{"compound": "amorphous Ga-Zn oxide (Ga:Zn = 5:1)", "system": "O atom (bonded to 3 Ga; 3.14 Å from the defect) at an O vacancy (charge +2; the missing O was bonded to 3 Ga; nearest metals Ga at 1.8 Å, Ga at 1.9 Å, Ga at 2.6 Å, Ga at 3.2 Å and Ga at 3.3 Å)", "method": "r²SCAN", "remark": "not checked against measurements; a learned potential made the glass; includes a lasting rearrangement of the glass; without the cell's charged background, about 0.2 eV higher per unit of positive charge; with the core hole its sign may differ", "initial-state O 1s core-level binding energy shift relative to the O average in the defect-free film [eV]": 0.03, "initial-state chemical shift of the O 1s XPS binding energy from the same atom's defect-free value [eV]": -0.16}
{"compound": "AlI₃* on Al-terminated D0₂₃ (tI16) ZrAl₃(110)", "method": "RPBE//rev-vdW-DF2", "remark": "the same calculation in rev-vdW-DF2 missed its lab check on binding energies; some starts fell apart, so it may be short-lived", "adsorption Gibbs free energy ΔG_ads(T, p) at T = 200 °C and p = 10 Pa, harmonic approximation [eV]": -0.17, "adsorption Gibbs free energy ΔG_ads(T, p) at T = 300 °C and p = 10 Pa, harmonic approximation [eV]": 0.10, "adsorption Gibbs free energy ΔG_ads(T, p) at T = 400 °C and p = 10 Pa, harmonic approximation [eV]": 0.36}
{"compound": "dinickel silicide", "space_group": "Pnma", "system": "argon at an interstitial site, most stable site, Ar takes a site of Si and pushes that atom out, Ar next to 9 Ni and 1 Si, host Si/Ni displaced off the lattice sites", "method": "r²SCAN", "Ar vibrational energy ħω (lowest of three modes, frozen host lattice) [meV]": 22, "intermediate ħω of the three localized Ar modes in a rigid host lattice [meV]": 24, "highest vibrational mode energy ħω of Ar (host atoms fixed) [meV]": 33}
{"compound": "polar tetragonal (P4mm) BaTiO₃(001) slab between the (001) faces of two short-circuited platinum electrodes", "system": "17 cation planes thick, ending in TiO2, fcc Pt strained to fit the film, abrupt single-domain model, with Al in place of all the outermost cations at its top interface, polarized toward the top interface, reached by spontaneous reversal from the opposite polarity, planes counted from the interface that the polarization points away from", "method": "r²SCAN+rVV10", "remark": "not checked against measurements", "polar cation–anion offset (out of plane, cation plane no. 7) [angstrom]": 0.11, "polar cation–anion offset (out of plane, cation plane no. 8) [angstrom]": 0.09, "polar cation–anion offset (out of plane, cation plane no. 9) [angstrom]": 0.11, "polar cation–anion offset (out of plane, cation plane no. 10) [angstrom]": 0.09, "polar cation–anion offset (out of plane, cation plane no. 11) [angstrom]": 0.11, "polar cation–anion offset (out of plane, cation plane no. 12) [angstrom]": 0.09}
{"compound": "breaking of the Si–O bond by aqueous H₃PO₄ plus H₃O⁺ in a Si(NH₂)₂(OH)-OSiH₃ cluster representing silicon oxynitride", "system": "3 additional explicit water molecules, 1 M preassociated etchant, associative pathway", "method": "ωB97M-V/C-PCM//B3LYP-D4", "remark": "this method missed its lab check; in ωB97M-V/SMD it lies below a neighboring minimum, so is no barrier from that side", "ΔG_TS4 relative to the sum of the isolated reactants (H transfer, T = 25 °C) [kJ mol⁻¹]": -15.0, "Gibbs free energy of TS6 relative to separated reactants (H transfer, 25 °C) [kJ mol⁻¹]": -84.1, "G(TS7) − G(separated reactants), H transfer, 25 °C [kJ mol⁻¹]": -59.4}
{"compound": "Ru₂Al₃", "space_group": "I4/mmm", "system": "vacancy-mediated migration of rhenium, occupying the Ru lattice site, associated with a missing Ru atom", "method": "PBEsol on r²SCAN geometries", "remark": "not checked against measurements", "solute–vacancy binding enthalpy at 0 K (positive when the pair is bound) [eV]": 0.27}
{"compound": "a-InGaO (In:Ga = 2:1)", "system": "Ga atom (neighbours O at 1.83, 1.87, 1.88 and 1.88 Å; nearest metal In at 3.07 Å; 2.28 Å from the defect) at an O vacancy (charge +2; the missing O was bonded to 2 In and 2 Ga; nearest metals Ga at 2.3 Å, Ga at 2.3 Å, In at 2.4 Å, In at 2.4 Å and In at 3.6 Å)", "method": "LAK ΔSCF on r²SCAN geometries", "remark": "not checked against measurements; a learned potential made the glass; without the cell's charged background, about 0.2 eV higher per unit of positive charge", "XPS chemical shift ΔEb of the Ga 2p level relative to its mean in the defect-free film [eV]": 0.54}
{"compound": "amorphous indium gallium zinc oxide with an atomic ratio of In:Ga:Zn = 10:1:1", "system": "In atom (neighbours O at 2.09, 2.12, 2.12, 2.13, 2.25 and 2.46 Å; nearest metal In at 3.10 Å; 2.59 Å from the defect) at interstitial H (charge +1; as a hydroxyl; nearest metals In at 2.5 Å, In at 2.6 Å, In at 2.6 Å, In at 2.8 Å and In at 3.1 Å)", "method": "r²SCAN ΔSCF", "remark": "not checked against measurements; a learned potential made the glass; includes a lasting rearrangement of the glass; without the cell's charged background, about 0.2 eV higher per unit of positive charge", "XPS chemical shift ΔEb of the In 3d level relative to its mean in the defect-free film [eV]": -0.08}
{"compound": "CH₃CH(CH₃)OH(ads) → CH₃CH(CH₃)O(ads) + H(ads) on Mo(110) at a PF₃ precoverage of 3.6 nm⁻²", "system": "surface cell area 1.12 nm²", "method": "harmonic transition-state theory on optB88-vdW//rev-vdW-DF2", "remark": "the same calculation in rev-vdW-DF2 missed its lab check on clean surfaces' barriers; any barrier to entering the layer is left out; may be too fast, as any rise to the separated fragments isn't counted", "log10 of the probability of reaction per impinging gas molecule at 300 °C, provided the layer does not block it": 0.0}
{"compound": "rhodium silicide", "space_group": "Pnma", "system": "ruthenium at an interstitial site", "method": "RPBE on r²SCAN geometries", "remark": "not checked against measurements; it pushes an atom of Rh off its site", "solution energy of Ru relative to bulk Ru [eV]": 2.85}
{"compound": "oxygen-assisted abstraction N₂H₄* + O* → NH₂NH* + OH* on Ru(101̄5) precovered with 8.9 O per nm²", "system": "surface cell area 1.35 nm²", "method": "RPBE//rev-vdW-DF2", "remark": "the layer rearranges into a higher form than its reference, and a lower one may exist; the search may have missed a lower arrangement of the layer", "activation energy Ea (reference: reactants adsorbed separately) [eV]": 0.38, "transition-state energy relative to the separately adsorbed products [eV]": 0.54, "ETS(covered) − ETS(clean), both relative to the gas phase [eV]": 1.00}
{"compound": "reaction HF + Hf(OH)₃(NHHf(OH)₃) → Hf(OH)₃(NH₂) + HfF(OH)₃ in aqueous solution", "system": "purely implicit solvation in pure water, undissociated molecules at 1 M", "method": "ωB97M-V/C-PCM//B3LYP-D4", "remark": "checked against only a few measurements", "Gibbs free energy of reaction at 25 °C [kJ mol⁻¹]": -116.0}
{"compound": "diamond cubic Si", "space_group": "Fd-3m", "system": "Au on Si's site next to interstitial Fe, charge -1, spin 2, about Cs symmetry, nucleus: Si with 3 Si at 2.33 to 2.34 Å, 1 Au at 2.41 Å and 1 Fe at 2.88 Å, 2.88 Å from the atom with the most spin", "method": "DD-PBE0 on HSE06 geometries", "remark": "the ground state is unsure; the isotropic part lacks core polarization", "Si-29 contact hyperfine constant [MHz]": -14.0, "A_dip(²⁹Si) (A∥ = A_iso + 2A_dip) [MHz]": -1.30}
{"compound": "hydroxylated (111) surface of bixbyite-type In₂O₃, bearing 3.4 bridging OH groups per square nanometre", "system": "reaction O-H* + InMe3 → O-InMe2* + CH4 (first ligand exchange), 1.78 nm² surface cell", "method": "RPBE//r²SCAN+rVV10", "remark": "r2SCAN+rVV10 missed its lab check on barriers; the path ends above the lowest product, and the step's own rise may be far lower", "max(Ej − Ei) over all states i and later states j of the reaction path, including the desorbed state [eV]": 0.47}
{"compound": "HZO", "space_group": "Pc", "system": "aluminum-for-hafnium substitution adjacent to a nitrogen-for-oxygen substitution, polar orthorhombic phase, Hf and Zr in alternate (001) planes, charge +1, spin 1/2, on the O site with 2 Hf and 1 Zr at a mean 2.11 Å, about C1 symmetry, nucleus: Zr with 7 O at 2.04 to 2.30 Å, 3.08 Å from the atom with the most spin", "method": "HSE", "remark": "the isotropic part lacks core polarization", "⁹¹Zr anisotropic hyperfine coupling constant b (A∥ = a + 2b) [MHz]": -2.42}
{"compound": "amorphous indium gallium zinc oxide with an atomic ratio of In:Ga:Zn = 1:3:6", "system": "O atom (bonded to 1 Ga and 3 Zn; 3.00 Å from the defect) at an O vacancy holding one H (charge +1; as H on metal; the missing O was bonded to 1 Ga and 2 Zn; nearest metals Zn at 1.8 Å, Ga at 1.8 Å, Ga at 2.8 Å, Zn at 2.9 Å and Zn at 3.4 Å)", "method": "LAK on r²SCAN geometries", "remark": "such values missed their lab check; a learned potential made the glass; the sign means little, as η is near 1", "nuclear quadrupole coupling constant C_Q of ¹⁷O [MHz]": -3.01}
{"compound": "scandium trialuminide", "space_group": "Pm3̄m", "system": "randomly distributed substitutional Cu on Al sites, 4% of Al sites, equivalent to 2.9 per 100 total lattice sites", "method": "LDA on PBEsol geometries", "DOS at EF [states/(eV atom)]": 0.32}
{"compound": "diamond(111), with one H on each top C atom, after adsorbing 18.3 O per nm²", "system": "removal of one surface atom as C(g), 0.88 nm² cell", "method": "rev-vdW-DF2//r²SCAN+rVV10", "remark": "not checked against measurements; an upper bound", "E_rem, lowest value among the sites found, any ligands sourced from the surface [eV]": 12.04}
{"compound": "a-InZnO (In:Zn = 5:1)", "system": "O atom (bonded to 3 In at 2.06 to 2.22 Å), sample 7, generated by quenching, no defect introduced", "method": "HSE06 on r²SCAN geometries", "remark": "such values missed their lab check; a learned potential made the glass", "nuclear quadrupole coupling constant C_Q of ¹⁷O [MHz]": 4.66}
{"compound": "corundum (aluminium oxide)", "system": "carbon-for-oxygen substitution adjacent to a fluorine-for-oxygen substitution, lowest-energy configuration for each charge state", "method": "r²SCAN", "remark": "not checked against measurements", "relaxation volume of the defect with charge 0 [Å³]": 7.7}
{"compound": "the reaction Al(hfac)(CH3)* → Al(CH3)* + hfac* on Rh(100)", "system": "hfac: hexafluoroacetylacetonate", "method": "optB88-vdW//rev-vdW-DF2", "remark": "the same calculation in rev-vdW-DF2 missed its lab check", "Ea from the adsorbed reactant [eV]": 1.15}
{"compound": "2H-aluminum nitride", "system": "tungsten-for-aluminum substitution, M_tot = 2 μ_B at q = +1, M_tot = 3 μ_B at q = 0", "method": "r²SCAN", "remark": "the spin is unsure; this method missed its lab check", "(+1/0) charge transition level above the VBM [eV]": 3.52, "(+1/0) charge transition level below the CBM [eV]": 1.39}
{"compound": "clean (100) facet of the cubic polymorph of TaN (distorted structure)", "system": "surface N atom (bonded to 5 Ta, and to Zr of the adsorbate; 0.6 Å below the adsorbate-free surface's top heavy atom) beside intact adsorbed ZrCl4, adsorbate coverage of 0.65 per nm²", "method": "RPBE ΔSCF on r²SCAN+rVV10 geometries", "remark": "its lab check passed, but had no case like this; the thin slab distorts; the surface is metastable, as it has a lower form; the slab is probably too thin, so it may be 0.4 eV off", "N 1s binding energy (referenced to the Fermi level, calibrated to one measured line) [eV]": 398.14, "N 1s BE shift from the substrate signal [eV]": -0.31}
{"compound": "rutile GeO₂, clean (110) surface", "system": "ordered monolayer of the thiol C18H38S (R-SH → RS* + H*, R = octadecyl, H* on a surface anion), coverage 2.8 molecules nm⁻², 1 per surface cell", "method": "rev-vdW-DF2", "remark": "not checked against measurements; sensitive to the slab's thickness", "ΔE_rxn per molecule (vs uncoated surface + gas, negative if favourable) [eV]": -2.91, "reaction energy per unit area relative to the uncoated surface and gas-phase molecules (negative = favorable) [eV/nm²]": -8.2}
{"compound": "free-standing ZrO₂ slab (parent phase: monoclinic P21/c, orientation: (1̄11), cation layers: 6)", "system": "with 2 H2O taken up on each face, doped with 1 Si for Zr per 44 Å² cell, dopants in the second cation layer", "method": "r²SCAN+rVV10", "remark": "not checked against measurements; sensitive to the arrangement of H", "E_vac offset change vs. undoped film (dopant-side face − far face) [eV]": -0.58}
{"compound": "O interstitial near the amorphous HfO₂/amorphous InGaZnO₄ interface", "system": "6.1 Å into the amorphous InGaZnO4 from interface 1, bonded to 1 In + 1 O + 1 Zn at charge 0, bonded to 3 Ga + 1 In at charge -2", "method": "r²SCAN", "remark": "one site in one model; a metastable level in HSE06; the glass itself may hold the carrier; the same calculation in HSE06 missed its lab check", "E(-1/-2) − EV, with EV of amorphous InGaZnO₄ [eV]": 0.26}
{"compound": "amorphous SiO₂ surface carrying 4.1 × 10¹⁴ OH/cm²", "system": "band of the symmetric Si-O stretch of OH bonded to Si (one mode per cell) at the reacting site before the step O-H* + (O)2Hf(NEtMe)2* → (O)3Hf(NEtMe)* + HNEtMe (earlier: Hf(NEtMe)4 binds at O-H and loses NEtMe as HNEtMe, then the grafted group loses NEtMe as HNEtMe to another O-H), cell area 1.5 nm²", "method": "r²SCAN+rVV10", "remark": "such values missed their lab check in r2SCAN+rVV10; one small patch, and a learned potential made the glass", "vibrational frequency in the harmonic approximation [cm^-1]": 907}
{"compound": "perovskite compound NaTaO₃", "system": "P1̄ film in (110) orientation, strained 0% along both in-plane directions", "method": "r²SCAN+rVV10", "remark": "not checked against measurements", "effective coordination number of Ta": 6, "maximum displacement of tantalum atoms from their ideal sites [angstrom]": 0.00, "maximum displacement of oxygen atoms from their ideal sites [angstrom]": 0.43}
{"compound": "interstitial La in a bond-switching model of normal-density amorphous SiO₂", "system": "EF = (E_VBM + E_CBM)/2", "method": "HSE06 on r²SCAN geometries", "remark": "not checked against measurements; the glass is a bond-switching model", "thermodynamically stable charge state [e]": 1}
{"compound": "4H-silicon carbide", "space_group": "P6₃mc", "system": "carbon-on-silicon antisite adjacent to a scandium-for-silicon substitution, 4H polytype, charge 0, spin 1/2, on the hexagonal site of Si and the quasi-cubic site of Si, about Cs symmetry, nucleus: Si with 4 C at 1.87 to 1.89 Å, 1.87 Å from the atom with the most spin", "method": "DD-PBE0 on HSE06 geometries", "atomic spin population (Voronoi partitioning) [electrons]": 0.008}
{"compound": "the reaction SiH4* + F* → SiH3* + HF* on Si-terminated IrSi(011) (axes b < a < c) precovered with 5.1 F per nm²", "system": "1.57 nm² cell", "method": "RPBE//rev-vdW-DF2", "remark": "an adsorbed state may be short-lived; it may split as it lands; the surface itself rearranges; the layer rearranges into a higher form than its reference, and a lower one may exist; the barrier may be too high, as the path starts above the reactants' lowest state; DFT didn't follow the whole path", "activation energy Ea (reference: reactants adsorbed separately) [eV]": 1.28}
{"compound": "heavily Mg-doped GaAlAs₂ (P-4m2) with 6.25% substitution on the Al sublattice (6.8×10²⁰ cm⁻³)", "system": "long-range-ordered alloy, regularly spaced neutral dopants, constrained to the pristine r2SCAN cell, no SO coupling", "method": "TASK on r²SCAN geometries", "remark": "not checked against measurements", "zone-folding-corrected Fermi velocity ratio vF(doped)/vF(undoped band)": 0.95, "band-unfolding weight on the Fermi surface [%]": 93, "projection of the band onto Mg atoms at the Fermi surface [%]": 0.6, "pre-doping band weight on the replaced atom at EF [%]": 0.5}